DFT results

Formula  Space group  System  Method  Remark  Result
luzonite-type In3GaAs4  P-43m  interstitial Al  r2SCAN+rVV10  -  E<sub>b</sub> of one added Al atom -2.97 eV; single-Al insertion potential -0.99 V; relaxation volume of one Al interstitial 33.0 Å^3; change in total magnetic moment of the cell on adding one Al atom 0.00 μ_B
HoTlS<sub>2</sub>  R-3m  -  HSE06 with spin-orbit coupling where it matters, at 300 K  without spin-orbit coupling  hole density-of-states effective mass (HSE06) 0.38 m_e
ikunolite (Bi<sub>4</sub>S<sub>3</sub>)  R-3m  -  r2SCAN+D4  -  elongation of the Wulff polyhedron 1; flatness of the equilibrium crystal shape 2.62; percentage of total facet area from the dominant form in the equilibrium morphology 57 %; Wulff-shape surface energy Σγ_hkl A<sub>hkl</sub>/ΣA_hkl 0.29 J/m^2; formation energy ΔE<sub>f</sub> for a 5 nm crystallite -0.200 eV per atom; Wadell sphericity of the Wulff polyhedron 0.78
Sn<sub>2</sub>Ni<sub>2</sub>TiSc  R3m  -  r2SCAN+rVV10  -  calculated density 6.89 g/cm³; E<sub>compound</sub> − E<sub>competing</sub> phases 12 meV/atom; cohesive energy E<sub>c</sub> 4.94 eV per atom; DOS(E<sub>F</sub>) 0.55 per eV per atom
Zn<sub>7</sub>Mg<sub>24</sub>SrS<sub>32</sub>  P-43m  -  r2SCANh  -  calculated energy gap including spin-orbit interaction 4.17 eV; calculated density 2.51 g/cm³; E<sub>compound</sub> − E<sub>competing</sub> phases 53 meV/atom
CsAs<sub>2</sub>Te<sub>4</sub> (100) surface  P1  -  r2SCAN meta-GGA  -  specific surface energy 0.1 J/m^2
Cu<sub>2</sub>PdTi  Pmmn  -  r2SCAN+rVV10  -  cell volume per atom 13 Å^3/atom
Th<sub>4</sub>MnO<sub>4</sub>Se<sub>5</sub>  C2/m  -  r2SCAN meta-GGA  -  magnetic moment per atom 0.0 μB per atom
spinel copper cobalt sulfide (100) surface  -  -  RPBE  on (100), next to Co and S  E<sub>a</sub>(H<sub>2</sub>(g) dissociative adsorption, RPBE) 0.763 eV; DFT-RPBE transition state energy for dissociative chemisorption of H<sub>2</sub> 0.76 eV; RPBE energy of H<sub>2</sub> fragments coadsorbed on neighboring sites 0.31 eV
In<sub>4</sub>IrMg  I4/mcm  -  r2SCAN meta-GGA  -  magnetic moment per atom 0.0 μB per atom
ordered In<sub>0.5</sub>Al<sub>0.5</sub>Sb  I-42d  -  r2SCAN+rVV10  -  shear modulus 27 GPa; Young modulus 69 GPa
ZrSc<sub>2</sub>O (100) surface  Cmmm  -  RPBE  -  energy of hydrogen adsorption with the revised Perdew–Burke–Ernzerhof (RPBE) functional -1.02 eV
Mn4FeGe3  P-31m  (0001) surface  the study of adsorption in BEEF-vdW (on RPBE's structures)  -  BEEF-vdW ensemble spread of the O* binding energy 0.25 eV
CrRu<sub>2</sub>Ge  Fm-3m  -  r2SCAN meta-GGA  -  cell volume per atom 13 Å^3/atom
Mn16GeSi15O48  P1  -  r2SCAN+U  -  average sound velocity v<sub>m</sub> 3.93 km s⁻¹; highest acoustic velocity v<sub>max</sub> over all propagation directions 8.16 km s⁻¹; speed of the slowest acoustic mode in its slowest direction 3.02 km s⁻¹; characteristic acoustic impedance of the polycrystalline material 24.6 MRayl; κ<sub>min</sub> (Cahill, 300 K) 1.22 W/mK
Al<sub>2</sub>Mg<sub>2</sub>Se<sub>4</sub>S  P3m1  -  r2SCAN+rVV10  -  cell volume per atom 23 Å^3/atom